When the reaction H(g) → H(surface) on diamond(111), with one H on each top C atom, after adsorbing 13.7 H per nm² (0.88 nm² cell) is calculated with HSE06//r2SCAN+rVV10 (remark: r2SCAN+rVV10 missed its lab check on metals; a rebuilt layer, which a real surface needn't reach), the mean reaction energy (from zero up to this coverage) is -2.19 eV.

We ran DFT-PBEsol on a 6-atom Au nanocluster on the (101) face of α-cristobalite SiO2 carrying 2.4 Me3SiO groups/nm² and 2.4 OH groups/nm² (lowest total energy among the structures sampled, no cluster-surface reaction) (remark: the same calculation in r2SCAN+rVV10 missed its lab check; may include a change of the surface itself; an atom lies within the surface) and found that its energy per atom relative to the bulk metal is 1.39 eV, its binding energy per atom against free atoms (positive if bound) is 2.35 eV, its energy to split into adsorbed clusters of 4 and 2 atoms is 1.37 eV and its energy to split into adsorbed clusters of 3 and 3 atoms is 3.15 eV.